Computed values

Formula & Symmetry & Case & Method & Remark & Result \\
\hline
the reaction RhCl3* → RhCl2* + Cl* on Si-terminated MnP-type RhSi(011) (axes b < a < c) precovered with 15.2 H per nm² & - & 1.58 nm² cell & harmonic transition-state theory on r²SCAN+rVV10//rev-vdW-DF2 & the same calculation in rev-vdW-DF2 missed its lab check on clean surfaces' barriers; an adsorbed state may be short-lived; the saddle has no imaginary mode on a rigid slab; may be too fast, as any rise to the separated fragments isn't counted & base-10 logarithm of the forward reaction rate constant in s⁻¹ at 200 °C 4.4; base-10 logarithm of the forward reaction rate constant in s⁻¹ at 300 °C 5.7; base-10 logarithm of the forward reaction rate constant in s⁻¹ at 400 °C 6.7 \\
polar orthorhombic (Pca21) Hf$_{0.5}$Zr$_{0.5}$O$_{2}$ with Sr on 3.12% of the cation sites and compensating vacancies on 1.56% of the O sites & - & ε$_{xx}$ = ε$_{yy}$ = -3% referred to the polar phase's (001) plane, this phase's own lowest-energy orientation, one SQS realization, Zr$_{16}$Hf$_{15}$SrO$_{63}$ & r²SCAN+rVV10 & - & O effective coordination number 3.3; average bond length of O 2.128 angstrom \\
Ta$_{4}$N$_{5}$ & No. 87 & solute Ni atoms, element-rich limits at μ$_{i}$ = μ$_{i}$(pure element) or where a vacancy formation energy reaches zero, other compounds neglected & RPBE on r²SCAN geometries & not checked against measurements & Q$_{int}$ (equilibrium, Ta-rich, from the most stable site) 5.95 eV; Q$_{int}$ (equilibrium, N-rich, from the most stable site) 5.66 eV \\
W$_{2}$C & No. 162 & Os$_{i}$ defect & RPBE on r²SCAN geometries & not checked against measurements & solution energy of Os relative to bulk Os 6.01 eV \\
the second transition state in the aqueous cleavage of the Si-N bond of Si(NH2)3-NH2 (a cluster model of silicon nitride) by F⁻ & - & 4 further explicit waters, etchant at 1 mol/L, associative path; at this point: H transfer & B3LYP-D4/C-PCM & - & r(Si–N_leaving) 1.765 angstrom; imaginary frequency magnitude 1050 1/cm \\
Au & Fm-3m & In on Au's site at the coherent twin boundary on (111) & PBEsol on rescaled r²SCAN geometries (VASP) & not checked against measurements & E$_{seg}$ at the site nearest the fault plane, negative for binding -0.049 eV \\
amorphous InGaZnO$_{4}$ generated with a cooling rate of 270 K/ps & - & O atom (neighbours Ga at 1.86 Å (which has 4 O), Ga at 1.88 Å (5 O), In at 2.22 Å (6 O)), melt-quench model no. 7, without defects, 1 eV smearing, energy calibration from the experimental ZnO peak position & r²SCAN with a full core hole & not checked against measurements; a learned potential made the glass & O K-edge absorption cross section at the 1st of 3 peaks 1.54 Mb; O K-edge XANES peak height (absolute cross section, 2nd of 3 peaks) 0.67 Mb; O K-edge XAS peak height (absolute cross section, 3rd of 3 peaks) 0.43 Mb \\
RhO(chd) adsorbed on Rh(100) & - & chd: 1,3-cyclohexadiene & rev-vdW-DF2 & - & net adsorbate charge (Bader partitioning of the electron density) -0.60 e; change in work function due to adsorption of one adsorbate per 1.16 nm² -0.89 eV; ω$_{max}$ of the adsorbate (harmonic) 3027 1/cm \\
gas-phase addition MoO2(acac)2 + Si2H6 → MoO(SiH3O)(SiH3)(acac)2 & - & acac: acetylacetonate & PBE0-D3(BJ)//ωB97X-D3(BJ) & not checked against measurements; a species has a lower, rearranged form & enthalpy of reaction at 298 K -29.9 kJ/mol \\
hydroxylated hexagonal La2O3(0001), with 10.0 OH per nm² & - & N atom (in C4H13N2OTi; bonded to 2 C and Ti; one of 2 alike) of the adsorbed product of the step O-Ti(NMe2)3* + H2O → O-Ti(NMe2)2(OH)* + HNMe2 (earlier: Ti(NMe2)4 binds at O-H and loses NMe2 as HNMe2), coverage 0.83 per nm² & HSE06 ΔSCF on r²SCAN+rVV10 geometries & not checked against measurements; one of several forms of this termination; the surface is metastable, as it has a lower form; the product may have lower forms; a little less sure, as it converged slowly & N 1s binding energy minus that of N bonded to 2 C and Ti in gas-phase Ti(NMe2)4 -1.58 eV \\
dissociation of adsorbed Al(CH$_{3}$)$_{2}$Cl$_{2}$ into adsorbed Al(CH$_{3}$)Cl$_{2}$ and CH$_{3}$ on the Al-terminated Ni$_{2}$Al$_{3}$(10-11) surface & - & - & rev-vdW-DF2 & this method puts whole depositions too far uphill & ΔE of reaction with adsorbates at infinite separation -0.76 eV \\
SiO$_{2}$/4H-SiC (polar faces) & - & C atom (bonded to 1 H at 1.09 Å and 3 Si at 1.86 to 1.87 Å; bonded to the added H; 3.9 Å into the 4H-SiC from the interface at the Si face (0001) of 4H-SiC) at a Si vacancy with added 3 H (charge -1; 3.4 Å into the 4H-SiC from the interface at the Si face (0001) of 4H-SiC) in a stack & HSE06 ΔSCF & atoms' shifts narrowly missed their lab check; one small model of the interface & C 1s binding energy minus its average over interior sites of the 4H-SiC without the defect -0.49 eV \\
first intermediate in the aqueous cleavage of the Ge-Ge bond of Ge(OH)3-GeH3 (a cluster model of germanium) by OH⁻ with N(CH3)4⁺ & - & 3 further explicit waters, etchant at 1 mol/L, its parts already together, associative path; at this point: adduct & ωB97M-V/SMD//B3LYP-D4 & - & WBI of the Ge–Ge bond to the leaving group 0.88; q$_{IAO}$(central Ge) 1.34 e; IAO atomic charge on the departing Ge atom 0.19 e \\
amorphous InGaO_x (In/Ga = 1/5) & - & O atom (neighbours Ga at 1.86 Å (which has 4 O), Ga at 1.92 Å (3 O), Ga at 1.98 Å (5 O); 2.4 Å from the defect) at an O vacancy (charge 0; the missing O was bonded to 1 In and 2 Ga; nearest metals In at 1.4 Å, Ga at 1.5 Å, Ga at 2.5 Å, In at 3.4 Å and Ga at 3.6 Å), broadening = 1 eV, energy calibrated to expt. ZnO peak & LAK with a full core hole on r²SCAN geometries & not checked against measurements; a learned potential made the glass & O K-edge absorption cross section at the 1st of 3 peaks 1.14 Mb; O K-edge XANES peak height (absolute cross section, 2nd of 3 peaks) 1.02 Mb; O K-edge XAS peak height (absolute cross section, 3rd of 3 peaks) 0.60 Mb \\
substitutional Hf on an Ga site near the amorphous Al$_{2}$O$_{3}$/amorphous InGaZnO$_{4}$ interface & - & 0.4 Å into the amorphous InGaZnO4 from interface 2, at a site bonded to 5 O, Fermi level at the VBM of amorphous InGaZnO4, against hcp Hf and α-Ga & r2SCAN & one site in one model; not checked against measurements & defect formation energy E$_{f}$ for q = +1 -6.64 eV \\
the aqueous cleavage of the Si-H bond of SiH2(CH3)-H (a cluster model of hydrogen-rich SiC or SiCO) by F⁻ & - & 3 further explicit waters, etchant at 1 mol/L, associative path & ωB97M-V/C-PCM//B3LYP-D4 & this method missed its lab check & Gibbs free energy of association of the separated reactants into the reactant complex at 25 °C 36.9 kJ/mol; Gibbs free energy change at 25 °C from the separated reactants to transition state 1 (Si-F bond-forming step) 70.4 kJ/mol; free energy of the adduct intermediate relative to the isolated reactants at 25 °C 60.5 kJ/mol; G(TS2) − G(separated reactants) for the Si–H bond-breaking and H-transfer step at 25 °C 105.8 kJ/mol; free energy of the product complex with respect to the isolated reactants at 25 °C -24.0 kJ/mol \\
cubic Y$_{2}$O$_{3}$ & No. 206 & Bi$_{Y}$ defect, charge +1, spin 1/2, on the Y site with 6 O at a mean 2.28 Å, about S6 symmetry, nucleus: Bi with 6 O at 2.25 to 2.26 Å, part of the defect and with the most spin & r²SCAN on HSE06 geometries & this charge is never the stable one & spin-up minus spin-down electron count in the atom's Voronoi cell 0.177 electrons \\
amorphous InZnO_x (In/Zn = 2/1) & - & In atom (with a share of the trapped electrons; neighbours O at 2.10, 2.12 and 2.21 Å; nearest metal In at 2.85 Å; 2.49 Å from the defect) at interstitial H (charge -1; as a hydroxyl; nearest metals Zn at 2.4 Å, In at 2.5 Å, Zn at 2.6 Å, In at 2.8 Å and In at 3.1 Å) & HSE06 ΔSCF on r²SCAN geometries & not checked against measurements; a learned potential made the glass; metals trap two of the electrons, and in HSE06 such forms are almost never as stable as charge +1; includes a lasting rearrangement of the glass; without the cell's charged background, about 0.2 eV higher per unit of positive charge & E$_{B}$(In 3d) − ⟨E$_{B}$(In 3d, defect-free film)⟩ 0.01 eV \\
decomposition of adsorbed Si$_{3}$H$_{8}$ to adsorbed SiH$_{3}$SiH$_{2}$ and adsorbed SiH$_{3}$ on Si/Ti-terminated Ti$_{5}$Si$_{3}$(0001) & - & - & r²SCAN+rVV10//rev-vdW-DF2 & not checked against measurements; run without spin, with rev-vdW-DF2's change with spin added; the program warned about an electronic state & ΔE of reaction with adsorbates at infinite separation -2.23 eV \\
hydroxylated α-Al2O3(0001), with 15.3 bridging OH per nm² & - & band of the O-H stretch of OH bonded to Hf (3 modes per cell) at the reacting site before the step O-H* + O-Hf(OH)3* → (O)2Hf(OH)2* + H2O (earlier: HfCl4 binds at O-H and loses Cl as HCl, then H2O replaces the grafted group's Cl with OH, releasing HCl (three times)), 1.4 nm² cell & PBEsol & - & bond length averaged over the stretching bonds 0.969 angstrom \\
cubic diamond (C) & - & nearest-neighbor H$_{i}$–C$_{i}$ pair, spin-polarized, total moment 0 μB at charge state +1 and 1 μB at charge state 0 & HISS & such values missed their lab check & vertical emission energy for radiative capture of an electron by the defect in charge state +1 4.60 eV; vertical optical ionization energy, electron to the conduction band, initial charge state 0 4.83 eV; vertical emission energy for radiative hole capture at charge state 0 1.19 eV; E$_{abs}$ for hole photoemission to the valence band from q = +1 (vertical) 1.42 eV \\
amorphous Ga-Zn oxide (Ga:Zn = 1:1) & - & O atom (bonded to 2 Ga and 1 Zn; 3.22 Å from the defect) at an O vacancy holding two H (charge 0; as two H on metals; the missing O was bonded to 2 Ga and 1 Zn; nearest metals Ga at 1.8 Å, Zn at 2.0 Å, Zn at 3.0 Å, Zn at 3.1 Å and Ga at 3.2 Å) & HSE06 on r²SCAN geometries & such values missed their lab check; a learned potential made the glass; includes a lasting rearrangement of the glass & ¹⁷O NMR quadrupolar coupling parameter C_Q 4.89 MHz \\
amorphous InZnO_x (In/Zn = 1/2) & - & O atom (of a hydroxyl; neighbours Zn at 2.02 Å (which has 4 O), In at 2.16 Å (5 O), In at 2.34 Å (6 O); H at 1.010 Å; 1.01 Å from the defect) at interstitial H (charge +1; as a hydroxyl; nearest metals Zn at 2.4 Å, Zn at 2.6 Å, Zn at 2.6 Å, In at 2.7 Å and In at 2.8 Å), broadening = 1 eV, energy calibrated to expt. ZnO peak & r²SCAN with half a core hole & such values missed their lab check; a learned potential made the glass & X-ray absorption onset E$_{onset}$ at the O K edge (0.25 Mb criterion) 532.99 eV; E$_{centroid}$ (O K-edge XAS, 528–548 eV) 540.26 eV; 1st peak energy in O K-XANES (of 3 peaks) 535.2 eV; energy position of oxygen K-edge XANES peak 2 of 3 537.8 eV; O K-edge XAS peak energy E$_{peak}$ (3rd of 3) 541.0 eV \\
ZrB$_{2}$ & No. 191 & Sb diffusion via vacancies, substituting for Zr, as a complex with a vacant Zr site & r2SCAN & this method missed its lab check; may not be converged with the cell's size; an upper bound & extrinsic diffusion activation energy (fixed vacancy concentration) 4.12 eV \\